DFT results

Calculations on the reaction AlF(OH)(g) + e⁻ → Al(OH)⁺(g) + F⁻(g) + e⁻ with PBE0-D3(BJ)//ωB97X-D3(BJ) (remark: not checked against measurements) yield a 0 K thermochemical limit for the reaction of 10.27 eV.
With B2GP-PLYP-D3(BJ)//ωB97X-D3(BJ), we obtain for gas-phase negative ion formation via e⁻ + InH(NH₃) → In(NH₃) + H⁻ (remark: not checked against measurements) a 0 K thermochemical limit for the reaction of 1.96 eV.
Calculations on the process OsOCl₃(g) + e⁻ → OsCl₃(g) + O⁺(g) + 2e⁻ with r²SCAN-D4//ωB97X-D3(BJ) (remark: not checked against measurements) yield a 0 K thermochemical limit for the reaction of 19.12 eV.
Calculations on the gas-phase ion-pair formation e⁻ + TeH(vinyl) → Te(vinyl)⁺ + H⁻ + e⁻ with r²SCAN-D4//ωB97X-D3(BJ) (remark: not checked against measurements) yield a 0 K thermochemical limit for the reaction of 10.09 eV.
Calculations on the gas-phase DI channel e⁻ + POCl₃ → 2e⁻ + PCl₃⁺ + O with CCSD(T)//ωB97X-D3(BJ) (remark: not checked against measurements) yield a 0 K thermochemical limit for the reaction of 15.04 eV.
Calculations on the gas-phase dissociative electron attachment e⁻ + FeF(CO)3 → FeF(CO)2⁻ + CO with B2GP-PLYP-D3(BJ)//ωB97X-D3(BJ) (remark: not checked against measurements; a ground state's spin is unsure; spin-contaminated) yield a 0 K thermochemical limit for the reaction of -0.69 eV.
Calculations on the gas-phase dissociative ionization e⁻ + Rh(MeCp)(C2H4)2 → Rh(MeCp)(C2H4) + C2H4⁺ + 2 e⁻ with B2GP-PLYP-D3(BJ)//ωB97X-D3(BJ) (remark: not checked against measurements) yield a 0 K thermochemical limit for the reaction of 12.11 eV.
With B2GP-PLYP-D3(BJ)//ωB97X-D3(BJ), we obtain for the gas-phase dissociative electron attachment e⁻ + Ir(OH)2 → Ir(OH)⁻ + OH (remark: not checked against measurements; a ground state's spin is unsure) a 0 K thermochemical limit for the reaction of 2.67 eV.
Calculations on the gas-phase dissociative electron attachment e⁻ + P(SH)3 → P(SH)2 + SH⁻ with PBE0-D3(BJ)//ωB97X-D3(BJ) (remark: not checked against measurements) yield a 0 K thermochemical limit for the reaction of 0.38 eV.
With PBE0-D3(BJ)//ωB97X-D3(BJ), we obtain for the gas-phase DI channel e⁻ + SeHBr → 2e⁻ + SeH⁺ + Br (remark: not checked against measurements) a 0 K thermochemical limit for the reaction of 11.94 eV.
Calculations on the gas-phase DI channel e⁻ + InCl(NH₃) → 2e⁻ + In(NH₃)⁺ + Cl with r²SCAN-D4//ωB97X-D3(BJ) (remark: not checked against measurements) yield a 0 K thermochemical limit for the reaction of 9.61 eV.
With B2GP-PLYP-D3(BJ)//ωB97X-D3(BJ), we obtain for the gas-phase dissociative electron attachment e⁻ + Mo(O)Et → MoEt + O⁻ (remark: not checked against measurements) a 0 K thermochemical limit for the reaction of 4.90 eV.
Calculations on the gas-phase dissociative electron attachment e⁻ + NHMe → CH3 + NH⁻ (parent molecule: methylaminyl radical) with ωB97M-V//ωB97X-D3(BJ) (remark: not checked against measurements) yield a 0 K thermochemical limit for the reaction of 3.04 eV.
Calculations on gas-phase negative ion formation via e⁻ + Si(CF₃)F₂ → Si(CF₃)F + F⁻ with B2GP-PLYP-D3(BJ)//ωB97X-D3(BJ) (remark: not checked against measurements) yield a 0 K thermochemical limit for the reaction of 1.67 eV.
Calculations on gas-phase negative ion formation via e⁻ + SiH₃I → SiH₃ + I⁻ with B2GP-PLYP-D3(BJ)//ωB97X-D3(BJ) (remark: not checked against measurements) yield a 0 K thermochemical limit for the reaction of 0.19 eV.
With r²SCAN-D4//ωB97X-D3(BJ), we obtain for the gas-phase DEA channel Rh(CO)₂ + e⁻ → Rh(CO)⁻ + CO (remark: not checked against measurements) a 0 K thermochemical limit for the reaction of 0.51 eV.